wurtzite germanium carbide, from an initial WZ structure / MACE-MPA-0 (machine-learned potential) / energy relative to the P63mc structure: 10.18 meV/atom
Co2 Pt3 Si10 in I4/mmm / r²SCAN / lattice constant a: 3.860 Å / lattice constant c: 29.06 Å / density: 7.547 g/cm³ / mean distance to the nearest neighbour: 2.373 Å / shortest distance from Si to its first shell of neighbours: 2.313 Å / longest distance from Si to its first shell of neighbours: 2.729 Å